Calculated properties

[EAM (force field)] Ti3Co2Cu (space group P4/mmm), -3% biaxial strain in the (001) plane: softest optical mode frequency at q = 0 (negative if unstable) = 123.3 cm⁻¹
[AM05] RbLiHgTe (space group F-43m): softest optical mode frequency at q = 0 (negative if unstable) = 37.36 cm⁻¹